Simulation summary

crystal & symmetry & theory & average formation energy E_f for a vacancy set [eV] \\
\hline
LuNi & Pnma, No. 62 & r2SCAN & 1.84 \\
Al4Nb10Zn & P2/m, No. 10 & r2SCAN & 2.70 \\
NbSi4Zr4 & Pnma, No. 62 & r2SCAN & 2.24 \\
Ti2TaMnCo4 & P4/mmm & r2SCAN & 2.06 \\
FeMn2Sn3 & Cmmm, No. 65 & r2SCAN & 1.50 \\
MnCo2Sn3 & Cmmm & r2SCAN & 1.00 \\
Bi4Pt3Rh3Sn2 & P-3m1, No. 164 & r²SCAN+rVV10 & 0.72 \\
CeSb2U & P4/mmm, No. 123 & r2SCAN & 2.60 \\